Ag substituting for Rh at the Σ3 (111)[1-10] symmetric tilt grain boundary in CsCl-type RhAl, one solute atom per 0.61 nm² | RPBE (remark: not checked against measurements) | solute binding energy at the most stable site relative to a substitutional site in bulk RhAl, negative if bound -1.22 eV